Cu1 Rh1 Ti1 [C2/c]
functional: PBEsol
atomic volume: 14 Å^3/atom

B1 Ca1 N3 Sr2 [P4/mmm]
functional: BEEF-vdW
calculated electronic band gap: 0.9 eV